Simulation summary

We ran PBEsol+DMFT on the (10-10) surface of Fe (P6/mmm) (7.8 Å film) and found that its largest persistent d-electron local moment in the paramagnet is 1.934 μB and its largest equal-time local magnetic moment of any d shell is 2.449 μB.
We ran MS0 on NaRuBi2O6 (R3) and found that its DOS near EF (about ±0.4 eV) is 0.466 states/eV per atom.
We ran DFT-PBEsol on the (11-20) surface of Mg4Pt2InAl (P-6m2) (4.5 Å film) and found that its E_vac − EF is 3.87 eV.
We ran rev-vdW-DF2 on W4O6I5Br3 (P1) and found that its cell volume per atom is 25.0 Å3/atom.
We ran DFT (r2SCAN) on Al(Pt) in PtPd4InGe (P4/mmm) (sublattice concentration 1/4) and found that its energy of substitution is -0.75 eV.
When Cd(Mg) in Mg2Cu3P (P63/mmc) (sublattice concentration 1/12) is calculated with DFT-PBEsol, the energy of substitution is 0.61 eV.
When Sc6Ge2PTe3 (C2/m) is calculated with DFT (r2SCAN), the cell parameter a is 6.894 Å, the cell parameter along the b axis is 11.94 Å, the lattice parameter c is 7.054 Å, the ρ is 5.013 g/cm^3, the mean NN distance is 2.764 Å and the conventional unit cell angle β is 109.0 deg.
When Al substituting for Mg (next to 5 Mg, 8 Rh and 1 Sc) in Mg4ScRh5 (P4/mmm) (1 in 16) is calculated with DFT (r2SCAN), the DOS near EF (about ±0.4 eV) is 0.463 states/eV per atom.
When Hf(Y) in Y3AuAl3Ge2 (P31m) (sublattice concentration 1/9) is calculated with DFT (r2SCAN), the cell parameter a is 7.026 Å, the lattice parameter c is 4.208 Å, the mean dopant–neighbour distance over the 15 closest atoms is 3.232 Å and the relative change in volume per atom is -1.620 %.
We ran DFT-PBEsol on Fe2Pt3Al (Cmmm) and found that its cell parameter a is 3.883 Å, its cell parameter along the b axis is 11.67 Å and its lattice parameter c is 7.246 Å.
When the (001) surface of WRu2 (I41/amd) (5.9 Å thick film) is calculated with MVS, the E_vac − EF is 4.91 eV.
We ran DFT-PBEsol on Pd(Ir) (site 3 of 3) in W2Ru3Ir3 (Pm) (sublattice concentration 1/12) and found that its DOS near EF (about ±0.4 eV) is 0.543 states/eV per atom.